| Crystal | Case | Functional | Remark | Result |
|---|---|---|---|---|
| HBr adsorbed on 4H-SiC(0001), with one H on each top Si atom | coverage 1.02 per nm², intact | rev-vdW-DF2//r2SCAN+rVV10 | not checked against measurements | adsorption energy (negative if bound) -0.13 eV |
| gas-phase reaction WO2Br2 → WOBr2 + O | - | r2SCAN-D4//PBE0-D3(BJ) | not checked against measurements; a ground state's spin is unsure | bond dissociation enthalpy (BDE) at 298 K 698.7 kJ mol⁻¹ |
| a stack of α-In2Se3-type In2S3 (fourfold side down), α-In2Se3-type In2S3 (fourfold side up) and α-In2Se3-type In2S3 (fourfold side up) (bottom to top) in AbBcA BaCcB CbAaC stacking | sites lettered from the bottom, anions in capitals | LDA | not checked against measurements; rough, as the gap is nearly or fully closed | out-of-plane distance between the interfacial atomic planes of layers 1 and 2 from the bottom 2.742 Å; out-of-plane distance between the interfacial atomic planes of layers 2 and 3 from the bottom 2.850 Å |
| I elimination from cyclo[CH(SiI3)CHCHCHCH]* to give cyclo[CH(SiI2)CHCHCHCH]* + I* on the Si-terminated (011) face of IrSi (b < a < c) | - | rev-vdW-DF2 | - | I-Si bond length in the transition state (breaking bond) 3.11 Å; abs(ν_imag) at the TS, rigid slab 28 cm-1; Bader charge on the adsorbate in the transition state (net) -1.47 e; zero-point energy contribution to the forward activation barrier -0.06 eV |
| extra Si atom adsorbed on the terminating Si layer of CsCl-type RuSi(210) | non-reconstructed surface, lowest-γ termination | r2SCAN + transition-state theory with r2SCAN vibrations | this method missed its lab check on pure metals' adatoms; this ideal face wouldn't be stable in equilibrium | lg D_defect (D in cm²/s, 300 °C, ⊥ [001]) -11.7 |
| clean Cu(111) surface | reaction C5H7O2* + H2O → Hacac + OH* at a full inhibitor layer of acetylacetone (enol) (bound by Hacac → C5H7O2* + ½ H2; 2.7 per nm²), surface cell area 1.48 nm² | optB88-vdW//r2SCAN+rVV10 | r2SCAN+rVV10 missed its lab check on layers' densities and losses | overall reaction energy, separated reactants to separated products 0.67 eV |
| gaseous Mo(CO)2(CNMe)⁺ | doublet, cation of: dicarbonyl(methyl isocyanide)molybdenum | ωB97X-D3(BJ) | a ground state's spin is unsure | Hirshfeld charge on Mo 0.72 e; stockholder (Hirshfeld) charge on each carbon monoxide ligand 0.00 e; Hirshfeld charge on the methyl isocyanide ligand 0.29 e; spin population (Hirshfeld) of the molybdenum atom 0.79; Hirshfeld spin population on each CO ligand 0.06; Hirshfeld spin population on the methyl isocyanide ligand 0.10 |
| amorphous In-Zn oxide (In:Zn = 1:1) | O atom (bonded to 1 In and 2 Zn; 3.40 Å from the defect) at an O vacancy holding one H (charge +1; as H on metal; the missing O was bonded to 3 In and 1 Zn; nearest metals In at 2.0 Å, In at 2.3 Å, In at 2.5 Å, Zn at 2.6 Å and Zn at 2.6 Å) | HSE06 on r2SCAN geometries | such values missed their lab check; a learned potential made the glass | ¹⁷O quadrupolar coupling constant C_Q 3.52 MHz |